Calculated properties

- dissociation of adsorbed SiH<sub>2</sub>I<sub>2</sub> into adsorbed SiH<sub>2</sub>I and adsorbed I on the Si-terminated (011) surface of IrSi (b < a < c setting) precovered with 8.9 Cl per nm², 1.57 nm² cell: rev-vdW-DF2 (remark: DFT didn't follow the whole path) I-Si distance in the transition state (breaking bond) 2.94 Å, magnitude of the transition state's imaginary frequency (rigid slab) 137 cm-1, net Bader charge on the adsorbate in the transition state 0.31 e, zero-point correction to the forward barrier -0.04 eV